DFT results

Crystal	System	Theory	Remark	C_Q (e²qQ/h) of ¹¹⁵In [MHz]
amorphous In-Zn-O with In:Zn = 5:1	In atom (bonded to 6 O; 3.58 Å from the defect) at interstitial H (charge -1; as H on metal; nearest metals In at 1.8 Å, In at 2.3 Å, In at 2.4 Å, In at 3.6 Å and In at 3.7 Å)	HSE06 on r2SCAN geometries	such values missed their lab check, which had only other elements; a learned potential made the glass; usually not the lowest form at this charge; includes a lasting rearrangement of the glass	-165
amorphous In2O3	In atom (bonded to 6 O at 2.12 to 2.26 Å), quenched sample no. 5, free of defects	r2SCAN with semicore states	such values missed their lab check, which had only other elements; a learned potential made the glass	211